Pb2Zn3S2Se3 (Imm2)
functional: hybrid DFT (HSE06)
remark: doubtful
hole effective mass (harmonic mean over directions): 0.531 m_0

NaSbTe2 (C2/c)
functional: MACE-MPA-0 (machine-learned potential)
incompressibility: 15 GPa

Ge3Si3C2 (Pm), +1.5% equibiaxial strain in (001)
functional: PET-MAD-S 1.6 (machine-learned potential)
volume: 17 Å³/atom

Hf4Cr2IrRh (P4/mmm)
functional: OFR2
remark: doubtful: it includes the strain energy of another functional's geometry
formation enthalpy: -0.5 eV/atom

BeGa2Te4 (I-4), -1% equibiaxial strain in (001)
functional: HLE17
hole effective mass (harmonic mean over directions): 0.315 m_0

Rb2Cd2AsBi (P4mm)
functional: PET-MAD-S 1.6 (machine-learned potential)
volume: 33 Å³/atom

C3S8 (P-1), pressure: 1.5 GPa
functional: r2SCAN+D3(BJ)
lowest q = 0 optical phonon frequency ν_opt (minus sign if imaginary): 47.79 cm-1

Sc4ZrN5 (I4/m), -0.5% biaxial strain in the (100) plane
functional: PET-MAD-S 1.6 (machine-learned potential)
volume: 11 Å³/atom

Rh2Cu4Al9 (P-3m1)
functional: SevenNet-0 (machine-learned potential)
C44: 23.65 GPa
Poisson's ratio (Voigt–Reuss–Hill average): 0.400
polycrystalline longitudinal sound velocity: 5.390 km s⁻¹
shear sound speed (polycrystalline): 2.197 km s⁻¹
Debye temperature derived from elastic moduli: 299.2 K

Cu2AgAsSeS3 (Cm)
functional: DFT (r2SCAN)
remark: doubtful: the gap is so narrow that the bands may be inverted
hole effective mass (harmonic mean over directions): 0.172 m_0

PtSSe (P3m1), pressure: 3 GPa
functional: r2SCAN+D3(BJ)
volume: 18 Å³/atom

Li9BiSb2 (Immm), -0.75% equibiaxial strain in (001)
functional: DFT (r2SCAN)
volume: 18 Å³/atom

TaV3Co4Ge4 (Pm)
functional: DFT (r2SCAN)
theoretical bandgap energy: 0.0 eV

O1-nickel dioxide, +3% uniaxial deformation along [0001]
functional: optB86b-vdW
remark: doubtful: it relaxed to a cell whose proportions differ from the given one's by over 8%
electron effective mass m*: 0.81 m_0

MgCu2F12 (P-4m2), pressure: 1 GPa
functional: rev-vdW-DF2
volume: 13 Å³/atom

LiCuHgSiS4 (I-4)
functional: DFT (r2SCAN)
electron effective mass m*: 0.24 m_0

CsCdP3O6 (R3)
functional: MACE-MPA-0 (machine-learned potential)
formation enthalpy: -1.8 eV/atom

Pt5Ni4Co (P4/mmm), sheared by +3.6% between the [110] and [001] axes
functional: DFT (r2SCAN)
magnetic moment per atom: 0.7 μB per atom

SnTiSe4 (P-42c), lattice fixed to that of SnGeSe4
functional: vdW-DF2
average DOS within approximately ±0.4 eV of the Fermi level: 0.241 states/eV per atom

HfTiZr2Ta4Ge4 (P4mm), +2% uniaxial deformation along [100]
functional: HSEsol
theoretical bandgap energy: 0.0 eV

AlNbF8 (Amm2)
functional: DFT-PBEsol
remark: without LO-TO splitting
highest optical phonon frequency at Γ: 864 cm-1

InSbSe2 (R-3m)
functional: RPA@r2SCAN
remark: doubtful: it includes the strain energy of another functional's geometry
formation enthalpy: -0.3 eV/atom

CaGe2S3 (I4/mmm), on the lattice of CaSn2S3
functional: DFT (r2SCAN)
hole effective mass (harmonic mean over directions): 0.196 m_0

Ca2RuCuO6 (R3)
functional: PBEsol+DMFT
max. long-lived d moment (PM state): 1.395 Bohr magnetons
max. d-shell μ_inst: 2.129 Bohr magnetons
mass enhancement factor: 2.619